Computed values

optB88-vdW//r2SCAN+rVV10 predicts that the reaction [C6H5N]H* + NiCp2 → [C6H5N]Ni(C5H5)* + CpH (NiCp2 = bis(cyclopentadienyl)nickel) at a full inhibitor layer of aniline (bound by aniline → C6H6N* + ½ H2; 4.5 per nm²), less one molecule per cell, on TiN (100), bare (surface cell area 1.78 nm²) (remark: not checked against measurements; a spectator ligand has slipped on or left its metal) has an apparent activation energy relative to the separated reactants of 2.02 eV, an energy barrier with respect to the adsorbed state of 2.87 eV and a ΔE_rxn (separated reactants → adsorbed products) of 1.46 eV. ωB97M-V//r2SCAN+rVV10 gives the reaction O-H* + ZnEt2 → O-ZnEt* + C2H6 (ZnEt2 = diethylzinc) at a full inhibitor layer of butanethiol (bound by BuSH + OH* → C4H9S* + H2O; 3.3 per nm²) on amorphous HfO2 with 6.7×10¹⁴ OH/cm² (surface cell area 1.19 nm²) (remark: not checked against measurements; one patch of a glass that a learned potential made) an apparent activation energy relative to the separated reactants of -0.17 eV, an energy barrier with respect to the adsorbed state of 0.60 eV, a transition-state energy difference between the inhibited and uninhibited surfaces (inhibited − uninhibited, each at its best site) of 0.09 eV, a ΔE_rxn (separated reactants → adsorbed products) of -1.81 eV and an overall reaction energy, separated reactants to separated products of -1.58 eV. rev-vdW-DF2//r2SCAN+rVV10 predicts that the reaction O-H* + Al(iBu)3 → O-Al(iBu)2* + isobutane (Al(iBu)3 = triisobutylaluminium) at a full inhibitor layer of (dimethylamino)trimethylsilane (bound by SiMe3(NMe2) + H* → SiC3H9* + C2H7N; 2.8 per nm²) on amorphous SiO2 with 4.1×10¹⁴ OH/cm² (surface cell area 1.45 nm²) (remark: not checked against measurements; one patch of a glass that a learned potential made; the slab has a lower form) has an apparent activation energy relative to the separated reactants of 1.25 eV, an energy barrier with respect to the adsorbed state of 1.92 eV, a transition-state energy difference between the inhibited and uninhibited surfaces (inhibited − uninhibited, each at its best site) of 2.18 eV, a ΔE_rxn (separated reactants → adsorbed products) of -1.67 eV and an overall reaction energy, separated reactants to separated products of -1.26 eV. r2SCAN+rVV10 predicts that the reaction [C6H5O]* + Hf(NMe2)4 → NMe2* + [C6H5O]Hf(NMe2)3* (Hf(NMe2)4 = tetrakis(dimethylamido)hafnium) at a full inhibitor layer of phenol (bound by phenol → C6H5O* + ½ H2; 2.5 per nm²) on bare Ru(0001) (1.57 nm² cell) (remark: not checked against measurements; an unconfirmed saddle) has an apparent activation energy relative to the separated reactants of 0.65 eV and an energy barrier with respect to the adsorbed state of 1.58 eV. rev-vdW-DF2//r2SCAN+rVV10 predicts that the reaction [C6H6N]* + HfCp2Me2 → Me* + [C6H6N]Hf(C5H5)2Me* (HfCp2Me2 = bis(cyclopentadienyl)dimethylhafnium) at a full inhibitor layer of aniline (bound by aniline → C6H6N* + ½ H2; 2.7 per nm²) on bare W(110) (1.48 nm² cell) (remark: not checked against measurements; from a constrained structure, not a true saddle) has an apparent activation energy relative to the separated reactants of -0.52 eV. rev-vdW-DF2//r2SCAN+rVV10 predicts that the reaction Mo(PhEt)2 → Mo(PhEt)* + PhEt* (Mo(PhEt)2 = bis(ethylbenzene)molybdenum) on clean (111) surface of copper (surface cell area 1.48 nm²) (remark: r2SCAN+rVV10 missed its lab check on barriers; a structure isn't fully relaxed; the path was followed in a higher electronic state; the saddle covers only part of the step) has an apparent activation energy relative to the separated reactants of 0.22 eV. optB88-vdW//r2SCAN+rVV10 predicts that the reaction Si(OH)(OtBu)3 → Si(OtBu)3* + OH* (Si(OH)(OtBu)3 = tris(tert-butoxy)(hydroxy)silane) at a full inhibitor layer of aniline (bound by aniline → C6H6N* + ½ H2; 2.6 per nm²), less one molecule per cell, on clean (110) surface of molybdenum (surface cell area 1.54 nm²) (remark: not checked against measurements; from a constrained structure, not a true saddle) has an apparent activation energy relative to the separated reactants of 0.24 eV, an energy barrier with respect to the adsorbed state of 1.82 eV and a transition-state energy difference between the inhibited and uninhibited surfaces (inhibited − uninhibited, each at its best site) of 1.96 eV. optB88-vdW//r2SCAN+rVV10 predicts that the reaction Mo(PhEt)* + H2 → Mo(H2)* + PhEt (with the co-reactant's H-H bond parted) on hydroxylated monoclinic ZrO2(-111), with 4.5 bridging OH per nm², carrying the product of Mo(PhEt)2 → Mo(PhEt)* + PhEt (1.33 nm² cell) (remark: not checked against measurements; a lower path may exist; a spin crossing wasn't calculated; the precursor's own reaction is doubtful; the products lie above the transition state; the saddle covers only an earlier part of the step) has an apparent activation energy relative to the separated reactants of 0.08 eV. rev-vdW-DF2//r2SCAN+rVV10 gives the reaction Ru(EtCp)* + H2 → RuH(EtCp)* + H* (with that H on an atom that held the fragment) on β-Si3N4(0001) with 6.0 OH and 6.0 NH per nm², carrying the product of O-H* + Ru(EtCp)(dmpd) → O-Ru(EtCp)* + Hdmpd (surface cell area 1.50 nm²) (remark: not checked against measurements; the reference surface relaxed to a lower form; the slab has a lower form) an apparent activation energy relative to the separated reactants of 0.76 eV and a ΔE_rxn (separated reactants → adsorbed products) of 0.14 eV.